Calculated properties

transition-state theory on HSE06-D3(BJ)//r2SCAN+rVV10 with a ωB97M-V cluster correction predicts that the reaction O-H* + AlMe3 → O-AlMe2* + CH4 (first ligand exchange) on α-cristobalite SiO2(101) with 2.4 OSiMe3 and 2.4 OH per nm² (1.63 nm² cell) (remark: r2SCAN+rVV10 missed its lab check on barriers) has a log_10 r for barrier crossing from the gas phase (r in s⁻¹ per unoccupied site, p = 1 Torr, T = 100 °C) of 3.1, a log_10 r for barrier crossing from the gas phase (r in s⁻¹ per unoccupied site, p = 1 Torr, T = 200 °C) of 2.2, a log_10 r for barrier crossing from the gas phase (r in s⁻¹ per unoccupied site, p = 1 Torr, T = 300 °C) of 1.6, a log_10 r for barrier crossing from the gas phase (r in s⁻¹ per unoccupied site, p = 1 Torr, T = 400 °C) of 1.1, a log10 surface reaction rate constant (s⁻¹, from the adsorbed state, 100 °C) of 4.1 and a log10 surface reaction rate constant (s⁻¹, from the adsorbed state, 200 °C) of 5.6.
transition-state theory on HSE06-D3(BJ)//r2SCAN+rVV10 predicts that the etch step H2O2(g) → H2O (near the surface, with no covalent bond to it) + O (on the site's neighbour Si and a further Si), with the surface's Si-Si parted (the first reaction of H2O2 near the Si-Si back bond of (*Si)2(*SiH)SiH; biaxially strained by +2%) on Si(100)-(2×1), with one H on each dimer atom (1.23 nm² cell) (remark: r2SCAN+rVV10 missed its lab check on barriers; another bond may react more easily) has a common logarithm of the rate in s⁻¹ per empty site for crossing the barrier from the gas at 1 Torr and 25 °C of -11.9, a common logarithm of the rate in s⁻¹ per empty site for crossing the barrier from the gas at 1 Torr and 250 °C of -5.8, a common logarithm of the rate in s⁻¹ per empty site for crossing the barrier from the gas at 1 Torr and 600 °C of -2.3, a log10 of the elementary-step rate constant in s⁻¹ from the adsorbed state at T = 25 °C of -6.2, a log10 of the elementary-step rate constant in s⁻¹ from the adsorbed state at T = 250 °C of 1.4 and a log10 of the elementary-step rate constant in s⁻¹ from the adsorbed state at T = 600 °C of 5.5.
transition-state theory on HSE06-D3(BJ)//r2SCAN+rVV10 with a ωB97M-V cluster correction predicts that the etch step (*Ge)2(*GeH)Ge(OH) + HF(g) → (*Ge)2GeF(OH) + *GeH2 (HF breaking the Ge-Ge dimer bond) on Ge(100)-(2×1), with one OH and one H on each dimer, and every OH on the same side of the row (at the Ge that starts bonded to O at 1.80, Ge at 2.44, Ge at 2.45 and Ge at 2.51 Å, whose 2.51 Å bond breaks, 1.28 nm² cell) (remark: r2SCAN+rVV10 missed its lab check on barriers) has a common logarithm of the rate in s⁻¹ per empty site for crossing the barrier from the gas at 1 Torr and 250 °C of -7.5, a common logarithm of the rate in s⁻¹ per empty site for crossing the barrier from the gas at 1 Torr and 600 °C of -3.1, a log10 of the elementary-step rate constant in s⁻¹ from the adsorbed state at T = 25 °C of -16.7, a log10 of the elementary-step rate constant in s⁻¹ from the adsorbed state at T = 250 °C of -3.7 and a log10 of the elementary-step rate constant in s⁻¹ from the adsorbed state at T = 600 °C of 3.3.
transition-state theory on rev-vdW-DF2//r2SCAN+rVV10 predicts that the etch step (*Ge)2(*SiH)Ge• + CHF3(g) → (*Ge)2(*SiH)GeF + CHF2(g) (the dangling bond taking F from CHF3) on H-terminated Si0.5Ge0.5(100)-(2×1) with one H per dimer atom (1.22 nm² cell) (remark: r2SCAN+rVV10 missed its lab check on barriers; one random arrangement of the alloy; semilocal DFT tends to lower or remove radicals' barriers) has a common logarithm of the rate in s⁻¹ per empty site for crossing the barrier from the gas at 1 Torr and 25 °C of -14.5, a common logarithm of the rate in s⁻¹ per empty site for crossing the barrier from the gas at 1 Torr and 250 °C of -6.9, a common logarithm of the rate in s⁻¹ per empty site for crossing the barrier from the gas at 1 Torr and 600 °C of -2.6, a log10 of the elementary-step rate constant in s⁻¹ from the adsorbed state at T = 25 °C of -6.7 and a log10 of the elementary-step rate constant in s⁻¹ from the adsorbed state at T = 250 °C of 1.7.
transition-state theory on HSE06-D3(BJ)//r2SCAN+rVV10 gives the reaction H2(g) + Cl* → H* + HCl(g) (exchange with a surface group; the molecule's H atom bonds to the surface group's Cl atom, and the rest of the molecule stays on the surface) at a surface Ga atom on otherwise clean GaAs(111)A with the 2×2 reconstruction (a neighbouring As bears H, 1.66 nm² cell) (remark: not checked against measurements; the products lie above the transition state) a lg(r/s⁻¹) per free surface site, gas → TS, 1 Torr, 400 °C of -1.3, a lg(r/s⁻¹) per free surface site, gas → TS, 1 Torr, 550 °C of 0.0 and a lg(r/s⁻¹) per free surface site, gas → TS, 1 Torr, 700 °C of 0.9.
transition-state theory on RPBE//r2SCAN+rVV10 predicts that the reaction AlCH3(g) + H* → AlH(CH3)* (insertion in a surface bond) at a surface Si atom on 3C-SiC(001) 2×1 covered by H (1.52 nm² cell) (remark: not checked against measurements) has a lg(r/s⁻¹) per free surface site, gas → TS, 1 Torr, 1100 °C of -0.1, a lg(r/s⁻¹) per free surface site, gas → TS, 1 Torr, 1350 °C of 0.4 and a lg(r/s⁻¹) per free surface site, gas → TS, 1 Torr, 1600 °C of 0.8.
transition-state theory on RPBE//r2SCAN+rVV10 gives the etch step HF(g) → F (on 1 W) + H (on 1 N) (HF splitting its H-F bond, starting over W and N) on bare tetragonal W2N(001), of the β-Mo2N type (1.46 nm² cell) (remark: not checked against measurements; its electronic state is in doubt; the surface is metastable, as it has a lower form) a log10 of the pseudo-first-order rate constant in s⁻¹ per free site, from the gas at 1 Torr and 600 °C of 2.4.
transition-state theory on HSE06-D3(BJ)//r2SCAN+rVV10 with a ωB97M-V cluster correction predicts that the reaction N-Ta(NH2)2(NMe2)2* + NH3 → N-Ta(NH2)3(NMe2)* + HNMe2 (co-reactant's ligand exchange; following N-H* + Ta(NMe2)5 → N-Ta(NMe2)4* + HNMe2 and then N-Ta(NMe2)4* + NH3 → N-Ta(NH2)(NMe2)3* + HNMe2 and then N-Ta(NH2)(NMe2)3* + NH3 → N-Ta(NH2)2(NMe2)2* + HNMe2; the grafted Ta is bonded to one NH of the surface) on β-Si3N4(0001) with 6.0 NH2 and 6.0 NH per nm² (1.50 nm² cell) (remark: r2SCAN+rVV10 missed its lab check on barriers) has a log_10 r for barrier crossing from the gas phase (r in s⁻¹ per unoccupied site, p = 1 Torr, T = 100 °C) of -4.4, a log_10 r for barrier crossing from the gas phase (r in s⁻¹ per unoccupied site, p = 1 Torr, T = 200 °C) of -3.0, a log_10 r for barrier crossing from the gas phase (r in s⁻¹ per unoccupied site, p = 1 Torr, T = 300 °C) of -2.2, a log_10 r for barrier crossing from the gas phase (r in s⁻¹ per unoccupied site, p = 1 Torr, T = 400 °C) of -1.5, a log10 surface reaction rate constant (s⁻¹, from the adsorbed state, 100 °C) of 0.5 and a log10 surface reaction rate constant (s⁻¹, from the adsorbed state, 200 °C) of 2.8.